r2SCAN ΔSCF on r2SCAN+rVV10 geometries predicts that a surface Al atom (bonded to 9 Al, and to O of the adsorbate; 0.2 Å above the adsorbate-free surface's top heavy atom; one of 2 alike) beside intact adsorbed hexafluoroacetylacetone (enol) on pristine Al(111) (coverage 0.91 per nm²) (remark: its lab check passed, but had no case like this) has an Al 2p3/2 binding energy (referenced to the Fermi level, calibrated to one measured line) of 72.96 eV, a binding energy offset of the aluminum 2p3/2 photoemission peak from the substrate's own peak of 0.31 eV, an Al 2p3/2 core-level shift excluding final-state screening, relative to the same line of the substrate of 0.15 eV and a final-state (screening) contribution to the Al 2p3/2 binding energy shift from the substrate line of 0.16 eV. r2SCAN predicts that an O atom (bonded to 3 Ga; 3.28 Å from the defect) at an O vacancy (charge +2; the missing O was bonded to 2 Ga and 1 Zn; nearest metals Zn at 1.5 Å, Ga at 2.1 Å, Ga at 2.9 Å, Zn at 3.1 Å and Ga at 3.3 Å) in gallium zinc oxide (amorphous, 1 Ga per 1 Zn) (remark: such values missed their lab check; a learned potential made the glass; includes a lasting rearrangement of the glass) has a ¹⁷O quadrupolar coupling constant C_Q of 5.61 MHz and an EFG asymmetry parameter η of 0.42. DD-PBE0 on HSE06 geometries predicts that Ru on Al's site in wurtzite AlN (P63mc) (charge +2, spin 1/2, about Cs symmetry, nucleus: Al with 4 N at 1.86 to 1.96 Å, 3.05 Å from the atom with the most spin, mean of 2 alike) has a ²⁷Al quadrupolar coupling constant of 9.32 MHz and a ∫(ρ↑ − ρ↓) dV over the atom's Voronoi cell of 0.003 electrons. LAK on r2SCAN geometries gives an In atom (bonded to 6 O at 2.12 to 2.32 Å) in indium zinc oxide (amorphous, 5 In per 1 Zn) (defect-free, quenched sample 4) (remark: such values missed their lab check, which had only other elements; a learned potential made the glass) a quadrupole coupling constant C_Q of ¹¹⁵In of 189 MHz. r2SCAN+rVV10 predicts that $\mathrm{Re_{Cd}}$ in wurtzite cadmium selenide (remark: this charge state isn't settled) has a distance between Re and its nearest neighbor Se in the +2 charge state of 2.39 angstrom and a rhenium displacement from the lattice site in the +2 charge state of 0.01 angstrom. r2SCAN predicts that a Ga atom (bonded to 4 O; to 5 O without the defect; 2.05 Å from the defect) at an O vacancy (charge +2; the missing O was bonded to 2 Ga and 1 Zn; nearest metals Ga at 2.0 Å, Ga at 2.3 Å, Ga at 2.6 Å, Zn at 2.7 Å and In at 3.4 Å) in amorphous oxide with a metal composition of In:Ga:Zn = 1:4:1 (remark: such values missed their lab check; a learned potential made the glass; includes a lasting rearrangement of the glass) has a quadrupole interaction constant C_Q of the ⁷¹Ga nucleus of 25.1 MHz and an EFG asymmetry parameter η of 0.21. HSE06-D3(BJ)//r2SCAN+rVV10 gives the reaction Be (adatom) + In (top layer) → Be (top layer) + In (adatom) (incorporation of an adatom) on InAs(110) clean surface (1.57 nm² cell) (remark: not checked against measurements) an incorporation energy (negative if favourable) of -1.82 eV. r2SCAN gives mode I cleavage on (11$\bar{2}$0) in zinc (Zn) (P6$_{3}$/mmc) (cut between atomic planes 1.30 Å apart) a cohesive stress at a rigid separation of 1.05 Å of 12.8 GPa, a cohesive stress at a rigid separation of 1.4 Å of 9.04 GPa, a cohesive stress at a rigid separation of 1.9 Å of 5.35 GPa, a cohesive stress at a rigid separation of 2.6 Å of 2.64 GPa and a cohesive stress at a rigid separation of 3.6 Å of 0.76 GPa. RPBE//r2SCAN+rVV10 predicts that the reaction Bi (adatom) + As (top layer) → Bi (top layer) + As (adatom) (incorporation of an adatom) on GaAs(110) clean surface (1.35 nm² cell) (remark: not checked against measurements) has an incorporation energy (negative if favourable) of 0.66 eV. HSE06 gives Sn migration by the interstitial mechanism in MgO (Fm-3m) (path: the lowest for long-range travel, charge +2) (remark: not checked against measurements) a migration energy of 1.76 eV, a migration volume (positive if pressure raises the barrier) of 5.0 Å3, a rate of change of the diffusion barrier with equibiaxial tensile strain in the (001) plane, lowest value over orientations of -264 meV/%, a rate of change of the diffusion barrier with equibiaxial tensile strain in the (001) plane, highest value over orientations of 26 meV/%, a (∂E$_{m}$/∂ε)_min over orientations, uniaxial stress along [110], tension positive of -192 meV/% and a highest change in migration barrier per unit tensile strain over all orientations, uniaxial stress along [110] of 12 meV/%. r2SCAN+rVV10 gives the band of the Si-C stretch of CH3 bonded to Si (one mode per cell) at the reacting site before the step Cl* + SiMe3* → SiMe3Cl (earlier: SiMe3Cl dissociates at its bond to Cl) on bare Mo(110) surface (1.1 nm² cell) an average length of the stretching bonds of 1.895 angstrom and a bond-projected interatomic force constant in Cartesian coordinates of 12.0 eV/Å². ωB97M-V/C-PCM//B3LYP-D4 predicts that water-induced Si–Si bond scission in the Si(SiH$_{3}$)(OH)$_{2}$-SiH$_{3}$ cluster model of silicon in aqueous solution (2 further explicit waters, in pure water, direct path with no adduct) (remark: this method missed its lab check; the change with temperature is unreliable; a lower path may exist) has a log10 of the Eyring rate constant per bond (s⁻¹) in pure water at 80 °C of -3.6 and a log10 of the Eyring rate constant per bond (s⁻¹) in pure water at 160 °C of -2.0. LAK on r2SCAN geometries gives an In atom (with a share of the trapped electrons; neighbours O at 2.07, 2.15 and 2.34 Å; H at 2.00 Å; nearest metal In at 2.92 Å; 1.66 Å from the defect) at an O vacancy with one H 2.1 Å away (charge -1; as H on metal; the missing O was bonded to 3 In and 1 Zn; the metals nearest to the vacant site are In at 1.6 Å, In at 1.8 Å, Zn at 2.4 Å, In at 2.8 Å and In at 3.5 Å) in amorphous In-Ga-Zn oxide (In:Ga:Zn = 10:1:1) (remark: such values missed their lab check, which had only other elements; a learned potential made the glass; it may ionize in a larger cell; metals trap two of the electrons, and in HSE06 such forms are almost never as stable as charge +1) a quadrupole coupling constant C_Q of ¹¹⁵In of -196 MHz and an EFG asymmetry parameter η of 0.53. DD-PBE0 gives interstitial H at the Σ5 (310)[001] symmetric tilt grain boundary in diamond-cubic Si (charge 0, one solute atom per 0.94 nm²) (remark: not checked against measurements) a segregation energy at the most stable site, relative to an interstitial site in bulk Si (negative = favorable segregation) of -0.48 eV. LAK on r2SCAN geometries predicts that Cd-doped GaP (F-43m, 3.9×10²⁰ cm⁻³, 1.56% of Ga sites substituted) (periodic array of neutral dopants, at the undoped r2SCAN lattice, no spin-orbit coupling) (remark: not checked against measurements) has a change in energy with doping of the lowest level arising from valence band edge splitting of -0.345 eV, a spectral weight of the lowest VBM-derived level of 13 %, a shift caused by doping in the second lowest of the levels split from the top of the valence band of 0.097 eV and a spectral weight carried by the second-lowest component of the split valence band maximum of 86 %. HSE06 on r2SCAN geometries gives an O atom (bonded to 4 In; 3.13 Å from the defect) (the lower in coupling of 2 such) at interstitial H (charge -1; as a hydroxyl; nearest metals In at 2.5 Å, In at 2.6 Å, In at 2.7 Å, In at 2.9 Å and In at 3.0 Å) in amorphous form of In$_{2}$O$_{3}$ (remark: such values missed their lab check; a learned potential made the glass; it may ionize in a larger cell; metals trap two of the electrons, and in HSE06 such forms are almost never as stable as charge +1) a ¹⁷O quadrupolar coupling constant C_Q of -3.08 MHz.